Computed values

- H-saturated 3C-SiC(001) (2×1) surface, neutral Al atom on Si's site, 1.52 nm² supercell: rev-vdW-DF2//r2SCAN+rVV10 (remark: r2SCAN+rVV10 missed its lab check; a carrier lies partly on the slab's underside) E$_{seg}$, 9th → 1st (outermost) layer (negative if favorable) -0.09 eV, segregation energy from the ninth to the third atomic layer (between the dimer rows), negative if favourable 0.11 eV, E$_{seg}$(L9→L1), that site's H going to ½ H$_2$(g), negative if favourable -0.24 eV